Computed values

Within r²SCAN+rVV10, a top Mg atom (originally bonded to 3 O and 3 F) carrying 1 Cl (the surface has 1 F fewer) on fluorinated MgO(111), with 13.1 F per nm² (lateral cell area of 1.22 nm²) is found to have a Bader charge on Mg of 1.75 e, an outward displacement of the Mg atom of 0.02 Å, a shortest magnesium–surface bond length of 1.97 Å and a number of remaining Mg–surface bonds of 5.